rev-vdW-DF2 run on Hf_Mo–H_ad defect pair in a free-standing trigonal-prismatic (2H) MoS2 monolayer finished: ground-state charge for electron chemical potential at midgap = -1 e
rev-vdW-DF2 run on W on S's site in free-standing monolayer 2H-WS2 finished: ground-state charge for electron chemical potential at midgap = 0.00 e
HSE run on Ru_Se in free-standing monolayer 2H-WSe2 finished: ground-state charge for electron chemical potential at midgap = 0.00 e, stable charge state, max. = 1 e, q_min (stable charge states) = -1 e
HSE run on intralayer Ti interstitial in free-standing monolayer 2H-MoTe2 finished: ground-state charge for electron chemical potential at midgap = 0.00 e, stable charge state, max. = 0.00 e, q_min (stable charge states) = -1 e
dielectric-dependent range-separated hybrid r2SCAN run on Pd on Se's site in free-standing monolayer 2H-MoSe2 finished: ground-state charge for electron chemical potential at midgap = 0.00 e, stable charge state, max. = 0.00 e, q_min (stable charge states) = -1 e